Calculated properties

Task: estimate the DFT (LDA) result for V$_{2}$SnO$_{6}$ (vanadium tin oxide) (space group P-31m, trigonal) (FM ordering).
Answer: density of states N(E) averaged over approximately E$_{F}$ ± 0.4 eV 0.523 states/eV per atom, spin polarisation near the Fermi level 51.08 % and largest single-site spin moment (m$_{max}$) 0.694 μB

Q: What does SevenNet-l3i5 (machine-learned potential) give for Fe$_{5}$Si$_{7}$ (iron silicide) (space group I4mm, tetragonal) (biaxial ε$_{∥}$ = -2%, (001) plane)?
A: The energy difference ΔE with respect to the unstrained lattice is 7.685 meV/atom and the mean in-plane stress (negative in compression) is -5.139 GPa.

Task: estimate the DFT-PBEsol result for NaLaIn2I6 (space group R3, #146) (-1.5% uniaxial strain along [0001]).
Answer: average volume per atom 43 Å³/atom

Task: estimate the DFT-PBEsol result for Hg3Zn5S5Se3 (space group P3m1) (-0.5% biaxial strain in the (0001) plane).
Answer: average volume per atom 22 Å³/atom

Task: estimate the r2SCAN+D3(BJ) result for C$_{14}$H$_{4}$Br$_{10}$ (space group P-1, triclinic) (at a pressure of 3 GPa).
Answer: electron band mass 0.64 m0

Q: What does BEEF-vdW give for FeCoIn intermetallic (space group I4mm, tetragonal)?
A: The calculated VBM–CBM gap is 0.0 eV.

Task: estimate the DFT-r2SCAN result for HfTaW$_{2}$C$_{4}$ (hafnium tantalum tungsten carbide) (space group C2/m, monoclinic) (biaxial ε$_{∥}$ = -0.8%, (001) plane).
Answer: lattice constant a 10.32 Å, lattice constant b 3.113 Å, c-axis lattice parameter 5.517 Å, density ρ 14.73 g/cc, average nearest-neighbor distance 2.178 Å and minimum first-shell coordination distance d$_{min}$ of W 2.151 Å

Task: estimate the rev-vdW-DF2 result for PbO (space group F-43m).
Answer: E − E(P4/nmm) 221.8 meV/atom

Task: estimate the PBEsol+DMFT result for CrBiTe2 (space group R-3m) (at 3 GPa).
Answer: max. long-lived d moment (PM state) 2.996 μB and largest instantaneous d-shell magnetic moment 3.273 μB

Task: estimate the DFT-r2SCAN result for W$_{3}$CrO$_{12}$ (tungsten chromium oxide) (space group Cm, monoclinic) (at a pressure of 10 GPa) (remark: doubtful).
Answer: electron band mass 1.50 m0

Q: What does DFT-r2SCAN give for ScIn$_{2}$Te$_{4}$ (scandium indium telluride) (space group Imma, orthorhombic)?
A: The ΔH$_{f}$ is -0.7 eV/atom.

Task: estimate the r2SCAN+rVV10 result for Zn$_{2}$HgS$_{3}$ (zinc mercury sulfide) (space group P1, triclinic).
Answer: average volume per atom 19 Å³/atom